Computed values

Q: What does r2SCAN give for SrLaNi2 (space group Amm2)?
A: The density of states at the Fermi level is 0.87 per eV per atom.

Q: What does r2SCAN give for monoclinic Al7 Mn5 Y1 (space group Cm)?
A: The cell volume per atom is 16 Å³/atom.

Q: What does r2SCAN+U give for monoclinic Li4 Mn3 O16 Sn2 Ti3 (space group Cm)?
A: The magnetic moment is 0.2 Bohr magnetons per atom.

Task: estimate the r2SCAN result for Cu2Zn7 (space group P-31m).
Answer: cell volume per atom 13 Å³/atom

Q: What does r2SCAN give for orthorhombic Cr1 Fe1 Hf1 (space group Imma)?
A: The cell volume per atom is 15 Å³/atom.

Q: What does r2SCAN+rVV10 shifted to the HSE06 gap give for monoclinic Np1 S4 Zr1 (space group C2/m)?
A: The theoretical energy difference ΔE (absorption onset minus band gap) is 0.26 eV, the direct absorption edge (α = 10 μm⁻¹) is 2.95 eV, the direct absorption coefficient at 589 nm is 0.00 per μm and the ideal PCE at 0.5 μm absorber thickness (direct transitions only) is 11.6 %.

Q: What does r2SCAN give for trigonal ordered Mg3.5Zn0.5Pd (space group P3m1)?
A: The density of states at the Fermi level is 0.36 per eV per atom.

Task: estimate the r2SCAN result for hexagonal Cs1 O2 Sm1 (space group P63/mmc).
Answer: V_zz at the Cs nucleus -22.8 ×10²¹ V/m², EFG asymmetry parameter η at the Cs site 0.00, magnitude of the Cs quadrupole coupling constant 1.89 MHz, Cs NQR frequency ν_NQR (highest line) 0.405 MHz, V_zz at the O nucleus 0.36 ×10²¹ V/m² and EFG asymmetry parameter η at the O site 0.00

Q: What does r2SCAN+U give for trigonal B4 Dy1 Fe3 O12 (space group P3121)?
A: The average atomic basin volume of dysprosium from Bader analysis is 13.5 Å³, the average atomic basin volume of iron from Bader analysis is 7.6 Å³, the average atomic basin volume of boron from Bader analysis is 1.5 Å³ and the average atomic basin volume of oxygen from Bader analysis is 13.0 Å³.

Q: What does r2SCAN shifted to the HSE06 gap give for SrC2-II (space group C2/c)?
A: The direct absorption edge (α = 1 μm⁻¹) is 4.18 eV, the theoretical energy difference ΔE (absorption onset minus band gap) is 0.71 eV, the direct absorption edge (α = 10 μm⁻¹) is 4.87 eV, the direct absorption coefficient at 589 nm is 0.00 per μm and the ideal PCE at 0.5 μm absorber thickness (direct transitions only) is 0.0 %.

Q: What does r2SCAN give for monoclinic Pd8 Ti2 Y1 (space group C2/m)?
A: The unscreened free-carrier plasma energy ħω_p is 2.69 eV, the unscreened plasma energy (minimum over polarisation directions) is 2.32 eV, the lowest bulk plasmon energy is 9.85 eV, the absorptance averaged over the solar spectrum in the opaque limit is 44 %, the visible light transmittance of a 10 nm film is 19 % and the width of the photon-energy range with hyperbolic dispersion is 0.00 eV.

Task: estimate the r2SCAN+U+rVV10 result for Cr2XeF10 (space group P-1).
Answer: magnetic moment 0.2 Bohr magnetons per atom